Calculated properties

Within DFT-r2SCAN, a (110)-oriented surface of Zr3IrN (Cmcm, no. 63) is found to have a work function of 3.31 eV.
Within DFT-r2SCAN, a (112)-oriented surface of Zr2Si (I4/mcm, no. 140) is found to have a work function of 3.26 eV.
A (11-21)-oriented surface of VAl5 (P6_322, no. 182) was studied in DFT-r2SCAN, where its work function equals 4.21 eV.
A (21-30)-oriented surface of Zr2IrAl3 (P6_3/mmc, no. 194) was studied in DFT-r2SCAN, where its work function equals 3.88 eV.